Compound	Symmetry	Case	Functional	Remark	Result
zinc orthostannate (Zn2SnO4)	P4_122	F(O), site 8d, coordination Zn ×3, Sn ×1, d_avg = 2.04 Å, μ_i = μ_i(pure element)	r²SCAN with HSE06 band edges	not checked against measurements	formation energy with Fermi level in mid gap -1.81 eV; most stable charge with Fermi level in mid gap 1 e
a 5-layer stack of H-MoTe2 in AbA CaC BcB CaC AbA stacking	-	sites lettered from the bottom, anions in capitals	r²SCAN+rVV10	-	lattice constant (fixed at the lone layer's) 3.536 Å
amorphous In-Ga-Zn-O (In:Ga:Zn = 1:1:2)	-	In atom (bonded to 6 O at 2.14 to 2.58 Å), defect-free quenched configuration #7	HSE06 on r²SCAN geometries	such values missed their lab check, which had only other elements; a learned potential made the glass	quadrupole coupling C_Q of ¹¹⁵In 247 MHz
AlN(10-10), with one NH2 on each top Al and one H on each top N	-	C atom (in C2H8AlN2; bonded to 3 H and C) of the adsorbed product of the step N-AlEt2* + N2H4 → N-AlEt(NHNH2)* + C2H6 (earlier: AlEt3 monomer binds at N-H and loses Et as C2H6), coverage 1.08 per nm²	r²SCAN ΔSCF on r²SCAN+rVV10 geometries	its lab check passed, but had no case like this; the product may have lower forms	core-level C 1s binding energy (from the vacuum level of the adsorbate-free surface, calibrated to one measured line) 288.92 eV
zirconium disilicide (ZrSi2)	Cmcm	La(Zr)	PBEsol on r²SCAN geometries	not checked against measurements	solution energy (against bulk La and bulk Zr) 1.90 eV
amorphous In-Ga-Zn-O (In:Ga:Zn = 2:1:1)	-	H atom (neighbours In at 1.77 Å (which has 5 O); nearest O at 2.78 and 2.90 Å) at interstitial H (charge -1; as H on metal; nearest metals In at 1.8 Å, In at 2.7 Å, Zn at 2.8 Å, Zn at 2.9 Å and Zn at 3.5 Å)	LAK on r²SCAN geometries	such values missed their lab check, which had only other elements; a learned potential made the glass; usually not the lowest form at this charge	quadrupole coupling C_Q of ²H 0.059 MHz; field-gradient asymmetry η 0.01
glassy HfAl2O5	-	reaction Hf-O + NH3 → Hf-NH2 + H-O of one molecule with one Hf-O bond, one Hf–O bond (3.89 Å, chosen for a low saddle-point energy), Hf under attack 6-fold coordinated by O, leaving O shared by 1 Al and 2 Hf at 64°, 67° and 134° to the bond	r²SCAN+rVV10	barely checked against measurements; a learned potential made the glass; other bonds change too; probably about 0.2 eV too low, to judge by coupled cluster on molecules; the search is unsure in glasses with a metal; the attacked bond doesn't fully break; a higher saddle may lie on the way	activation barrier (from the molecule's lowest state beside the bond) 0.47 eV
antiferrodistortive strontium titanate	-	Hg(Ti), q = -1, S = 1/2, approximately C1 symmetry	HSE06	this charge is never the stable one; some of the distortion may be the host's own	net spin on all the Hg atoms 0.27 electrons; net spin on all the O atoms 0.70 electrons; net spin on all the Sr atoms -0.01 electrons; net spin on all the Ti atoms 0.04 electrons